| crystal | symmetry | theory | elastic modulus c11 [GPa] | elastic modulus c12 [GPa] | elastic modulus c13 [GPa] | elastic modulus c33 [GPa] | elastic modulus c44 [GPa] | elastic modulus c14 [GPa] |
|---|---|---|---|---|---|---|---|---|
| La6TeO12 | No. 148 | DFT (r2SCAN) | 202 | 101 | 85.7 | 216 | 54.0 | -0.1 |